Computed values

crystal & case & theory & remark & result \\
\hline
pristine tungsten (100) surface & one impact of a neutral 15 eV He atom, incidence along the surface normal, impact parameter 1.18 Å with respect to first-layer W and 1.37 Å with respect to W at 1.5 Å depth, surface temperature 0 K, depth counted downward from the top host atom & r²SCAN molecular dynamics & one trajectory, not a mean & instantaneous separation r between the projectile and its nearest neighbour at 0.5 fs 3.48 Å; instantaneous separation r between the projectile and its nearest neighbour at 2.9 fs 2.88 Å; instantaneous separation r between the projectile and its nearest neighbour at 5.3 fs 2.30 Å; instantaneous separation r between the projectile and its nearest neighbour at 7.8 fs 1.78 Å; instantaneous separation r between the projectile and its nearest neighbour at 10.4 fs 1.40 Å; instantaneous separation r between the projectile and its nearest neighbour at 13.4 fs 1.50 Å \\
Si(100)-(2×1):F with one F per dimer Si atom & one impact of a neutral 15 eV Ar atom, incident along the normal, on a line that passes 1.31 Å from Si 2.5 Å below the top and 0.63 Å from Si 3.9 Å below the top, slab at 0 K, depths below the host's highest atom, negative above it & r²SCAN molecular dynamics & one trajectory, not a mean & instantaneous separation r between the projectile and its nearest neighbour at 1.3 fs 3.25 Å; instantaneous separation r between the projectile and its nearest neighbour at 8.9 fs 2.78 Å; instantaneous separation r between the projectile and its nearest neighbour at 16.6 fs 2.41 Å; instantaneous separation r between the projectile and its nearest neighbour at 24.4 fs 2.23 Å; instantaneous separation r between the projectile and its nearest neighbour at 32.5 fs 2.31 Å; instantaneous separation r between the projectile and its nearest neighbour at 40.5 fs 2.57 Å \\
pristine platinum (111) surface & one impact of a neutral 6.8 eV Xe atom, incidence angle 45° from the surface normal, impact parameters 1.09 and 1.00 Å to two top-layer Pt atoms, slab at 0 K, depth measured from the topmost host atom, positive inward & r²SCAN molecular dynamics & one trajectory, not a mean & instantaneous separation r between the projectile and its nearest neighbour at 1.3 fs 4.45 Å; instantaneous separation r between the projectile and its nearest neighbour at 24 fs 3.95 Å; instantaneous separation r between the projectile and its nearest neighbour at 44.4 fs 3.56 Å; instantaneous separation r between the projectile and its nearest neighbour at 64.9 fs 3.26 Å; instantaneous separation r between the projectile and its nearest neighbour at 85.7 fs 2.75 Å; instantaneous separation r between the projectile and its nearest neighbour at 107.9 fs 2.24 Å \\
pristine monoclinic HfO$_2$($\bar{1}$11) & one impact of a neutral 5 eV F atom, incident along the normal, aimed at a point 0.1 Å from the highest Hf atom, on a line that passes 1.69 Å from O at the top and 0.10 Å from Hf 0.9 Å below the top, slab at 0 K, depths below the host's highest atom, negative above it & r²SCAN molecular dynamics & one trajectory, not a mean & instantaneous separation r between the projectile and its nearest neighbour at 1.2 fs 3.50 Å; instantaneous separation r between the projectile and its nearest neighbour at 9.9 fs 2.96 Å; instantaneous separation r between the projectile and its nearest neighbour at 18.3 fs 2.47 Å; instantaneous separation r between the projectile and its nearest neighbour at 26.2 fs 2.05 Å; instantaneous separation r between the projectile and its nearest neighbour at 34.9 fs 1.50 Å; instantaneous separation r between the projectile and its nearest neighbour at 38.9 fs 1.59 Å \\